{"formula": "Cs3Ag3P2", "sg": "R-3m", "case": "start: HSE06", "xc": "G₀W₀@HSE06", "minimum direct G0W0 band gap (HSE06 starting point) [eV]": 2.54, "G0W0 offset of the lowest direct gap above the band gap (HSE06 starting point) [eV]": 0.00}
{"formula": "RuPS", "sg": "P2₁/c, no. 14", "case": "start: HSE06", "xc": "G₀W₀@HSE06", "minimum direct G0W0 band gap (HSE06 starting point) [eV]": 2.16, "G0W0 offset of the lowest direct gap above the band gap (HSE06 starting point) [eV]": 0.12}